With hybrid DFT (HSE06), we obtain for an N vacancy with added F near the interface of Si₃N₄ on the polar faces of GaN (amorphous Si₃N₄ on GaN(0001) (Ga face), interface no. 1, 5.1 Å from the interface into the Si₃N₄) (remark: one site in one model; includes a wider rearrangement of the stack; its rebonding leaves an atom further out short of a bond; not checked against measurements) a fluorine binding energy referenced to the free atom (Fermi energy at the GaN valence-band maximum, positive if favourable) of 3.73 eV.
With HISS, we obtain for missing O atom with F added, near the boundary of amorphous HfO₂ on amorphous Al₂O₃ (in the amorphous Al₂O₃, 1.9 Å away from interface 1) (remark: one site in one model; not checked against measurements) a binding energy of F relative to a free F atom (positive if bound), charge state +1 before and after binding of 7.40 eV and an energy required to remove the F atom to a free atom, with the Fermi level at the CBM of amorphous HfO₂ of 5.18 eV.
Calculations on an N dangling bond (backed by three Ga) with added F near the interface of Al2O3 on Al0.25Ga0.75N(0001) (1.2 Å into the Al0.25Ga0.75N from interface 2, the N face, (000-1), of Al0.25Ga0.75N against Al2O3) with HISS (remark: one site in one model; the site was built around H, so may be tight; a lower structure may be missing; the passivant doesn't stay bonded at the defect; the defect moves or rebonds away from this site; its depth differs with its charge; not checked against measurements) yield a binding energy of F relative to a free F atom (positive if bound), charge state -1 before and after binding of 3.11 eV, an energy cost of removing the bound F as a free atom with EF at mid-gap of Al₀.₂₅Ga₀.₇₅N of 3.11 eV and an energy cost of removing the bound F as a free atom with EF at the conduction band edge of Al₀.₂₅Ga₀.₇₅N of 5.28 eV.